Simulation summary

Crystal & Theory & Closest C(ads)–Mo(surf) contact [angstrom] & Longest C–C bond in the adsorbed species [angstrom] & Length of the longest C-H bond within the adsorbed species [angstrom] \\
\hline
adsorbed cyclo-CCCHCHCH on the (111) surface of molybdenum & rev-vdW-DF2 & 2.22 & 1.54 & 1.10 \\